Calculations on a zinc-on-calcium substitution in AlCa₃O (No. 221) (substituted fraction x = 1/24) with MACE-MPA-0 (machine-learned potential) yield a ΔE_sub of 1.44 eV.
With LAK, we obtain for IrSn2Pb2 (Pnc2) a volume per atom of 27.3 Å³/atom.
With WC, we obtain for the (11-20) facet of AlPt₆Ba₂P (No. 166) (d_slab = 13.1 Å) a work function φ of 4.13 eV.
With HSE06, we obtain for InSc₂AlN₄ (No. 10) a computed electronic band gap of 2.58 eV.
With PBEsol, we obtain for the (1 1 0) facet of Au₃Nb₂ (No. 139) (d_slab = 4.1 Å) a surface energy γ of 1.87 J m-2.
Calculations on Sn2Te2Se (R-3m) with r2SCAN+rVV10 yield a density of states within about 0.2 eV of the Fermi energy of 0.420 states/eV per atom.
With LDA, we obtain for the (1 0 0) facet of GaAg₂CaS₄ (No. 121) (d_slab = 16.9 Å) a work function φ of 6.32 eV.
Calculations on Be₂RaP₂ (No. 139) with r2SCAN+D3(BJ)-ATM yield an electron band mass of 0.50 m_e.
With EAM (force field), we obtain for CoMo₅Ta₆ (No. 71) a lowest zone-center optical phonon frequency (negative if imaginary) of 61.81 cm-1.
Calculations on a neutral vacant gallium site (site 3 of 5) in AlGa₅As₂Sb₄ (No. 25) (24-atom cell, chemical potentials of the pure elements) with SevenNet-0 (machine-learned potential) yield a ΔE_f of 1.82 eV.
Calculations on the (0 0 1) facet of Al₂Mo (No. 63) (d_slab = 9.2 Å) with r²SCAN yield a work function φ of 4.31 eV.
With PET-OMat-S (machine-learned potential), we obtain for PtPd₃La₄Ge₄N₄ (No. 121) a bulk modulus of 118 GPa.
Calculations on ordered Sn₀.₅Ge₀.₅O₂ (No. 47) with SCAN (remark: doubtful: it includes the strain energy of another functional's geometry) yield a ΔH_f of -1.81 eV atom⁻¹.
With r²SCAN, we obtain for a phosphorus-on-oxygen substitution (next to 3 Al and 1 Mg) in Al₃GaMg₂O₈ (No. 160) (substituted fraction x = 1/32) a cell length a of 5.766 Å, a c-axis length of 14.36 Å, an average bond length at the dopant site (4 nearest neighbors) of 2.350 Å and a ΔV_atom/V_atom of 2.952 %.
With LAK, we obtain for a cobalt-on-rhodium substitution in InRh₃Mg₃ (No. 166) (doped with 16.7% cobalt) a density of states within about 0.4 eV of the Fermi energy of 0.436 states/eV per atom.
Calculations on the (1 0 0) facet of AuNiBaP (No. 129) (d_slab = 3.9 Å) with HISS (remark: doubtful: it includes the strain energy of another functional's geometry) yield a surface energy γ of 0.67 J m-2.
With WC, we obtain for the (100) surface of TiCoGeSi (Pmn21) (5.7 Å film) a work function φ of 4.49 eV.
Calculations on a titanium-on-scandium substitution (site 1 of 2) in Sc₃SiS₂ (No. 12) (substituted fraction x = 1/15) with r²SCAN yield a ΔE_sub of 1.44 eV.
With HSE06, we obtain for TaNb3C2N2 (P-6m2) a density of states within about 0.2 eV of the Fermi energy of 0.337 states/eV per atom.
With r2SCAN+SOC, we obtain for the (110) surface of RuPdAs (F-43m) (8.1 Å film) (remark: doubtful: it includes the strain energy of another functional's geometry) a surface energy γ of 1.47 J m-2.
With r²SCAN, we obtain for a neutral vacant silver site (next to 4 Ag and 8 Al) in Al₅Ag₄ (No. 12) (supercell size: 27 atoms) a density of states within about 0.4 eV of the Fermi energy of 0.288 states/eV per atom.
With PBEsol, we obtain for a neutral vacant tantalum site (14-fold site) in CrTa₈ (No. 139) (supercell size: 27 atoms) a density of states within about 0.4 eV of the Fermi energy of 1.253 states/eV per atom.
Calculations on a neutral H interstitial in D019 Mg3Y (P63/mmc) (24-atom cell, Mg-rich) with HSE06 (remark: doubtful: it includes the strain energy of another functional's geometry) yield a ΔE_f of -0.51 eV.
With r2SCAN+SOC, we obtain for the (001) surface of SrPo (Fm-3m) (16.9 Å film) an electron affinity χ of 2.46 eV.